CaLaPd5P2 in P4/mmm, No. 123, Sr replacing Ca (Sr_Ca), 1 out of 4 | PET-OMAD-S (machine-learned potential) | substitution energy: 0.66 eV
L12 Pt3In in Pm-3m, No. 221, Ga replacing Pt (Ga_Pt), 1 out of 24 | DFT-r2SCAN | substitution energy: -0.90 eV
Ir2CoPt in P4mm, Al substituting for Co, 1 in 8 | DFT-PBEsol | substitution energy: -1.70 eV
ordered In0.4Ga0.6Sb in F222, No. 22, As replacing Sb (As_Sb) (next to 4 Ga and 2 Sb), 1 out of 15 | r2SCAN+SOC (remark: doubtful: it includes the strain energy of another functional's geometry) | substitution energy: 0.03 eV
Ti3Ru in Cmcm, No. 63, Ni replacing Ru (Ni_Ru), 1 out of 8 | DFT-r2SCAN | substitution energy: 0.98 eV
Ba4PtO6 in R-3c, No. 167, In replacing Pt (In_Pt), 1 out of 4 | DFT-HSE06 (remark: doubtful: it includes the strain energy of another functional's geometry) | substitution energy: -0.49 eV
Ca3RhZn3 in P-1, Al substituting for Zn (3-fold site), 1 in 12 | r2SCAN+SOC (remark: doubtful: it includes the strain energy of another functional's geometry) | substitution energy: -0.56 eV
SnGe9Si2 in P-4m2, No. 115, In replacing Sn (In_Sn), 1 out of 4 | DFT-r2SCAN | substitution energy: 0.08 eV
Bi2Pd in Fm-3m, No. 225, Sb replacing Bi (Sb_Bi), 1 out of 16 | vdW-DF3-opt1 (remark: doubtful: it includes the strain energy of another functional's geometry) | substitution energy: -0.01 eV
IrCo7 in Fm-3m, No. 225, Ni replacing Co (Ni_Co) (next to 12 Co), 1 out of 28 | SevenNet-0 (machine-learned potential) | substitution energy: -0.12 eV
chalcopyrite AgInTe2, Hf replacing In (Hf_In), 1 out of 8 | DFT-r2SCAN | substitution energy: 0.27 eV
Au5Sn in R32, V substituting for Sn, 1 in 4 | DFT-r2SCAN (remark: doubtful) | substitution energy: 0.01 eV